Calculated properties

We ran LAK on r²SCAN geometries on an H atom (of a hydroxyl; nearest O at 1.043 and 1.45 Å; its O has Ga at 2.02 Å (which has 3 O), In at 2.19 Å (5 O), In at 2.29 Å (7 O)) at interstitial H (charge -1; as a hydroxyl; nearest metals Ga at 2.4 Å, In at 2.7 Å, In at 2.7 Å, In at 2.8 Å and In at 2.8 Å) in amorphous In-Ga-Zn oxide (In:Ga:Zn = 2:1:1) (remark: such values missed their lab check, which had only other elements; a learned potential made the glass; metals trap two of the electrons, and in HSE06 such forms are almost never as stable as charge +1) and found that its quadrupolar coupling C_Q(²H) is 0.107 MHz and its EFG asymmetry parameter η is 0.06.

We ran harmonic transition-state theory on RPBE//rev-vdW-DF2 on CH2CN(ads) → CHCN(ads) + H(ads) on the Ni(111) surface and found that its log10 of the rate constant of the forward reaction in s⁻¹ at 200 °C is 3.8, its log10 of the rate constant of the forward reaction in s⁻¹ at 300 °C is 5.4, its log10 of the rate constant of the forward reaction in s⁻¹ at 400 °C is 6.5 and its lg(k_rev/s⁻¹) at 300 °C, site-normalised, unit coverages is 6.9.

We ran r2SCAN on Cu at the (11-23)[1-100] symmetric tilt grain boundary in hcp Ru (substituting for Ru, 3.63 solute atoms per nm²) and found that its closest Cu-Ru approach is 2.59 Å, its net atomic charge of the Cu solute from Bader analysis is 0.10 e and its grain boundary expansion relative to the clean boundary, measured along the boundary normal is -0.04 Å.

When the vapor-phase oxidative addition (OA) step W(CO)5 + H2O → WH(OH)(CO)5 is calculated with transition-state theory with Eckart tunneling on PBE0-D3(BJ)//ωB97X-D3(BJ) (remark: the same calculation in ωB97M-V missed its lab check on rates; may be far slower at low pressure), the log10 k_HPL at 100 °C (k in cm³/molecule/s) is -24.8, the log10 k_HPL at 200 °C (k in cm³/molecule/s) is -22.3, the log10 k_HPL at 300 °C (k in cm³/molecule/s) is -20.6 and the log10 k_HPL at 400 °C (k in cm³/molecule/s) is -19.3.